With DFT-r2SCAN, we obtain for O₄Sr₂W (I4/mmm) (+2% biaxial strain in the (100) plane) a lattice constant a of 3.922 Å, a c-axis lattice parameter of 13.20 Å, a ρ of 6.925 g/cm^3, a mean nearest-neighbor separation of 2.162 Å, a min. W–1NN distance of 1.961 Å and a maximum distance from W to its first-shell neighbors of 2.136 Å. With DFT-PBEsol, we obtain for Al₅CoTi₂ (P4/mmm) (at 3 GPa) a lattice constant a of 5.470 Å, a c-axis lattice parameter of 3.797 Å, a ρ of 4.233 g/cm^3, a mean nearest-neighbor separation of 2.650 Å, a min. Al–1NN distance of 2.600 Å and a maximum distance from Al to its first-shell neighbors of 2.870 Å.